Simulation summary

We ran SevenNet-0 (machine-learned potential) on RhNaCl6 (space group R-3, #148) (remark: doubtful: it relaxed to a cell whose proportions differ from the given one's by over 8%) and found that its bulk modulus is 14 GPa.
We ran SevenNet-0 (machine-learned potential) on LiCd2InS4 (space group I-42m) and found that its bulk modulus is 42 GPa.